First-principles data

rev-vdW-DF2 run on rhombohedral Sb2Te3 in R-3m, No. 166, tetradymite structure, in tension along [2-1-10], other stresses relaxed finished: true tensile stress at 1% strain = 0.50 GPa, true tensile stress at 2.5% strain = 1.19 GPa, true tensile stress at 5% strain = 2.25 GPa
r2SCAN run on Cu in Fm-3m, ordered alloy with Ca on 1 of 16 Cu sites, neutral Cu15Ca cell of symmetry Im-3m, in tension along [110], other stresses relaxed finished: true tensile stress at 7.5% strain = 2.99 GPa, true tensile stress at 10% strain = 2.21 GPa